Simulation summary

With r2SCAN+U, we obtain for NiZn₄O₅ (space group R3m) a volume of 11.4 Å³/atom.
With r²SCAN, we obtain for Ni2CoS6 (space group P21/c) a volume of 14.9 Å³/atom.
Calculations on CrAl₃O₆ (space group R3̄) with HSE06 yield a volume of 8.8 Å³/atom.
Calculations on MnCo₃Se₄ (space group P4̄m2) with r2SCAN+rVV10 yield a volume of 21.7 Å³/atom.